Calculated properties

compound & system & theory & remark & result \\
\hline
near-interface H interstitial in SiO$_2$/Si(001) & on the a-SiO$_2$ side, 0.6 Å from interface 1, bonds to Si: 2 at charge +1, 1 at charge -1 & TASK & one site in one model; a metastable level in HSE06; its rebonding leaves an atom further out short of a bond; the same calculation in HSE06 missed its lab check & transition level above valence band of Si (0/-1) 0.77 eV \\
near-interface V_Si in the HfO$_2$/SiO$_2$/Si(001) gate stack & 4-fold Si-coordinated site in Si, 7.2 Å away from interface 1, where the upper Si(001) face meets SiO$_2$ & r2SCAN meta-GGA & one site in one model; a nearby site is lower; a lower state of another sort isn't counted; the same calculation in HSE06 missed its lab check & transition level above valence band of Si (+1/0) 0.09 eV \\
missing Si atom close to the Si$_4$O$_5$N$_2$/Si(001) heterointerface & 1.0 Å inside Si, measured from interface 1, 1 O + 3 Si bonded & r2SCAN meta-GGA & one site in one model; one charge is only metastable; a nearby site is lower; a lower state of another sort isn't counted; not converged with the cell's size; the same calculation in HSE06 missed its lab check & transition level above valence band of Si (-1/-2) 1.18 eV \\
N vacancy with added H and F near the interface of Si3N4 on Si(001) & in the silicon, 0.1 Å away from interface 1 & HISS & one site in one model; one charge is only metastable; the same calculation in HSE06 missed its lab check & transition level above valence band of Si (0/-1) 1.65 eV \\
missing Si atom close to the Si$_2$N$_2$O/Si(001) heterointerface & 3.5 Å from interface 1 into the Si, bonded to 4 Si atoms & HISS & one site in one model; one charge is only metastable; a nearby site is lower; a lower state of another sort isn't counted; a broken-symmetry spin state; the same calculation in HSE06 missed its lab check & transition level above valence band of Si (+2/+1) -0.19 eV; transition level above valence band of Si (-1/-2) 1.47 eV \\